DFT results

Within PBE, the (010) surface of TiMo in Cmmm (7.0 Å film) is found to have a mean density of states in a window of roughly ±0.2 eV centred on E_F of 1.278 states/eV per atom.
Within HSE03, the scandium gallium oxide Sc₃GaO₆ in No. 146 is found to have a theoretical band gap E_g of 5.90 eV.
Within PBE, D019 WCo3 in P63/mmc is found to have a mean density of states in a window of roughly ±0.2 eV centred on E_F of 0.679 states/eV per atom, a spin polarisation near the Fermi level of -11.26 % and a maximum spin magnetic moment on a single atom of 0.324 μB.
The (010) surface of TiPdSi2 in Pmc21 (9.5 Å film) was studied in PBEsol, where its mean density of states in a window of roughly ±0.2 eV centred on E_F equals 0.555 states/eV per atom.
Pt₂GeSi in No. 26 was studied in PET-OMat-S (machine-learned potential), where its mean atomic volume equals 16.1 A^3/atom.
The point defect v_Hf⁰ in intermetallic HfZr₄ in No. 187 (40-atom supercell, Hf-rich conditions) was studied in r2SCAN (remark: doubtful), where its E_form equals 2.64 eV.
The point defect Cuᵢ⁰ in Sn₂GeSi₅ in No. 6 (32-atom supercell, referenced to the pure elements) was studied in PW91 (remark: doubtful: it includes the strain energy of another functional's geometry), where its E_form equals 1.41 eV.
The (11-20) surface of InGaAlP3 in P3m1 (8.0 Å film) was studied in PBE0@PBE, where its EA equals 3.50 eV.
Within PBE, CaF2-type platinum dialuminide is found to have a mean density of states in a window of roughly ±0.4 eV centred on E_F of 0.392 states/eV per atom.
Within optB88-vdW, the lanthanum scandium yttrium oxide LaScY₂O₆ in No. 8 (remark: doubtful) is found to have a hole eff. mass (directional harmonic avg.) of 1.108 m0.
Within PBEsol, a freestanding sheet of indium aluminum gallium selenide In₃Al₂GaSe₆ is found to have a mean nearest-neighbour (NN) spacing of 2.541 angstrom, a separation of the outermost nuclei along the surface normal of 5.118 angstrom, a cell length a of 6.678 angstrom, a mean Ga–neighbor distance (4 nearest neighbors) of 2.551 angstrom and a mean Al–neighbor distance (4 nearest neighbors) of 2.518 angstrom.
Within PBEsol+D3, the (110) surface of Li3Cd in Fm-3m (9.3 Å film) is found to have a mean density of states in a window of roughly ±0.2 eV centred on E_F of 0.556 states/eV per atom.
Within r2SCAN, the point defect Bi_Sn in Ge₃Sn₃N₈ in No. 166 (substitution level 1/6) is found to have a cell length a of 6.175 angstrom, a c-axis lattice parameter of 15.08 angstrom, an average distance from the dopant site to its 6 nearest neighbors of 2.263 angstrom and an atomic volume change ΔΩ/Ω_0 of 2.547 %.
The (010) surface of Ga2AlAs3 in Imm2 (12.1 Å film) was studied in PBE, where its EA equals 4.18 eV.
The point defect Sn_Si (site 3 of 6) in Si₆CGe₅ in No. 8 (substitution level 1/18) was studied in r2SCAN, where its mean density of states in a window of roughly ±0.4 eV centred on E_F equals 0.079 states/eV per atom.
A (100) slab of C54 titanium digermanide (6.2 Å slab) was studied in PBE, where its workfunction equals 3.85 eV.